Simulation summary

AgCu3Ni2Sn2 in R-3m, (11-20) surface, 10.7 Å film
functional: HSE06
remark: doubtful: it includes the strain energy of another functional's geometry
surface formation energy: 1.08 J/m²

AgAl6 (001) in I4/mmm, 13.7 Å film
functional: HSE06
remark: doubtful: it includes the strain energy of another functional's geometry
surface formation energy: 1.20 J/m²

Nb2CuSi2 (100) in Immm, 3.7 Å film
functional: PBEsol
surface formation energy: 2.52 J/m²

YRhAl4Ge2 in R-3m, (11-20) surface, 6.1 Å film
functional: HSE06
remark: doubtful: it includes the strain energy of another functional's geometry
surface formation energy: 1.36 J/m²

LiP (010) in P21/c, 12.3 Å film
functional: LDA
remark: doubtful: it includes the strain energy of another functional's geometry
surface formation energy: 0.89 J/m²

Ni2CuIn (100) in I4/mmm, 3.8 Å film
functional: optB88-vdW
surface formation energy: 1.59 J/m²

YScAs (101) in P4/nmm, 10.8 Å film
functional: optB86b-vdW
remark: doubtful: it includes the strain energy of another functional's geometry
surface formation energy: 1.73 J/m²

MnRuCoSn (110) in F-43m, 4.3 Å film
functional: r2SCAN
remark: doubtful
surface formation energy: 1.73 J/m²

LaCo2AsN (100) in Cmcm, 7.5 Å film
functional: HSE06
remark: doubtful: it includes the strain energy of another functional's geometry
surface formation energy: 1.31 J/m²

ZrTiN2 (001) in I41/amd, 6.6 Å film
functional: LDA
remark: doubtful: it includes the strain energy of another functional's geometry
surface formation energy: 1.74 J/m²

CrCo3 (111) in Pm-3m, 4.0 Å film
functional: r2SCAN
remark: doubtful: it includes the strain energy of another functional's geometry
surface formation energy: 1.88 J/m²

Ba2SrSn2Sb4 (010) in C2/m, 5.3 Å film
functional: PET-OMat-S (machine-learned potential)
surface formation energy: 0.33 J/m²

Sr2CaAu (010) in Pnma, 20.6 Å film
functional: r2SCAN
surface formation energy: 0.45 J/m²

TiCoAl (100) in Cmcm, 7.7 Å film
functional: HSE06
remark: doubtful: it includes the strain energy of another functional's geometry
surface formation energy: 2.25 J/m²

YAuSi (11-20) in P-6m2, 4.3 Å film
functional: MS1
remark: doubtful: it includes the strain energy of another functional's geometry
surface formation energy: 1.46 J/m²

LaRu2P2 in I4/mmm, (101) surface, 7.5 Å film
functional: vdW-DF-cx
remark: doubtful: it includes the strain energy of another functional's geometry
surface formation energy: 1.97 J/m²